At the r2SCAN+U level, TaWO$_4$ (Cmmm, #65) shows a formation energy of -2.54 eV atom⁻¹.
According to DFT-r2SCAN, MoRh$_2$Pt$_4$ (C2/m, #12) has a formation energy of -0.21 eV atom⁻¹.
According to DFT-r2SCAN, MgTi$_4$Rh$_5$ (P4/mmm, #123) has a formation energy of -0.80 eV atom⁻¹.
According to DFT-r2SCAN, Pt$_2$CuZn$_3$ (P$\bar{3}$m1, #164) has a formation energy of -0.45 eV atom⁻¹.
According to DFT-r2SCAN, MgAgAu4 (C2/m) has a formation energy of -0.26 eV atom⁻¹.
At the DFT-r2SCAN level, V2Rh3Ir3 (Pm) shows a formation energy of -0.50 eV atom⁻¹.
According to DFT-r2SCAN, Y$_2$Ga (Pmmn, #59) has a formation energy of -0.47 eV atom⁻¹.
At the DFT-r2SCAN level, Ca$_2$Pt$_2$InSn$_3$ (Cm, #8) shows a formation energy of -0.79 eV atom⁻¹.
According to r2SCAN+U+rVV10, C$_6$H$_8$FeKN$_3$O$_{10}$ (P2/c, #13) has a formation energy of -0.97 eV atom⁻¹.
At the DFT-r2SCAN level, HfNiPd (Amm2, #38) shows a formation energy of -0.57 eV atom⁻¹.
At the DFT-r2SCAN level, TlWAsO$_6$ (Ima2, #46) shows a formation energy of -1.71 eV atom⁻¹.
At the DFT-r2SCAN level, Y$_2$MgIr$_4$Si$_3$ (P$\bar{4}$m2, #115) shows a formation energy of -1.02 eV atom⁻¹.
According to r2SCAN+rVV10, CaInSb (I4/mmm, #139) has a formation energy of -0.68 eV atom⁻¹.
At the r2SCAN+rVV10 level, C$_{15}$H$_{21}$NO$_3$ (P2$_1$, #4) shows a formation energy of -0.19 eV atom⁻¹.
At the r2SCAN+rVV10 level, K2UZr2Te6 (C2/m) shows a formation energy of -1.16 eV atom⁻¹.
At the DFT-r2SCAN level, Ta(PO$_4$)$_2$ (Pnma, #62) shows a formation energy of -2.36 eV atom⁻¹.